DFT results

Crystal  Symmetry  System  Theory  Remark  Result
Sc3P  Pnma  -  LDA  -  density of states within about 0.4 eV of the Fermi level 1.146 states/eV per atom
Y6ScAlN8  P2/m  neutral Sc-on-Y antisite (site 4 of 4), 32-atom cell, from the pure elements  r²SCAN+D3(BJ)  -  formation energy -0.15 eV
In2MnHfTiS6  C2  -  mBEEF  -  net magnetic moment 0.45 μB per atom
Mg4IrZn  I4/m  Ag(Ir) defect, on 1 of 10 sublattice sites  r²SCAN+rVV10  doubtful  substitution energy 1.09 eV
inverse Heusler Mn2CoAl  F-43m  Hf(Al) defect, on 1 of 8 sublattice sites  HSE06  doubtful: the moment doesn't fit the electron count, so bands are partly filled on this k-mesh  calculated gap between filled and empty levels 0.000 eV; net spin moment of the cell 16.75 μB; largest spin moment on one atom 3.785 μB
Ru2Ni5Ge2Si2  P3m1  Cu(Ni) defect (next to 1 Ge, 3 Ni, 6 Ru and 4 Si), on 1 of 15 sublattice sites  r²SCAN  -  density of states within about 0.4 eV of the Fermi level 0.502 states/eV per atom
Mo4Cr3  Cmmm  W(Mo) defect (14-fold site), on 1 of 16 sublattice sites  OFR2  -  density of states within about 0.4 eV of the Fermi level 0.959 states/eV per atom
NaAgF2  R-3m  (100) surface, 13.6 Å thick  r²SCAN  -  ionization potential 6.05 eV
Mg2CdHgSe4  I-4  -  r²SCAN  -  volume 27.6 Å³ per atom
Si4AsN3O2  P1  -  SevenNet-0 (machine-learned potential)  -  shear modulus (Hill average) 42.20 GPa; Young's modulus (Hill average) 108.0 GPa; highest zone-centre vibration of the computed cell 824.4 cm⁻¹; Poisson's ratio (Hill average) 0.280; longitudinal speed of sound in a polycrystal 6.637 km/s; transverse speed of sound in a polycrystal 3.672 km/s
Mn3Fe3Sn2  Pm  -  PBEsol  -  volume 13.2 Å³ per atom
Ag7Cu2  R-3  (10-11) surface, 8.3 Å thick  HSE06  doubtful: it includes the strain energy of another functional's geometry  surface energy 0.98 J/m²
Cu2WO5  C2/m  -  r²SCAN  -  lattice constant a 9.543 Å; lattice constant b 6.476 Å; lattice constant c 8.079 Å
CaMg5P4  P-3m1  (11-20) surface, 6.3 Å thick  LDA  -  ionization potential 4.78 eV
SnGeTe2  Fdd2  (100) surface, 19.4 Å film  r²SCAN  -  ionization potential 4.57 eV
BaPdTe  -  thin (110)-oriented layer, ca. 11 Å thick, in the ordered crystal's own setting, outermost Ba sites occupied by Ca  PBEsol  -  electron affinity 3.45 eV
MgIn8  -  thin (001)-oriented layer, ca. 10 Å thick, outermost indium exchanged for gallium  HSE06  doubtful  work function 3.99 eV
Y6In2N  Fm-3m  Ge(In) defect, on 1 of 8 sublattice sites  PBEsol  doubtful  substitution energy -0.04 eV
ScRhGe  Pnma  (010) surface, 8.2 Å film  EV93  -  work function 3.55 eV
Pt4ZnAl3  I4/mmm  (100) surface, 8.0 Å film  r²SCAN  -  mean distance to the nearest neighbour 2.566 Å; distance between the film's outermost nuclei 6.327 Å; shortest distance between two atoms 2.482 Å
Hg2Zn2Se3Te  P-4m2  -  HSE06  doubtful  calculated widest gap near the Fermi level 0.564 eV
BaPtTe  P6_3/mmc  (11-20) surface, 9.2 Å thick  HSE12  -  electron affinity 2.90 eV
ScCuOS  R-3m  (11-20) surface, 3.6 Å thick  r²SCAN+rVV10  -  calculated band gap 1.49 eV
Fe3Al5  P4/mmm  (110) surface, 10.4 Å film  LDA  -  calculated band gap 0.00 eV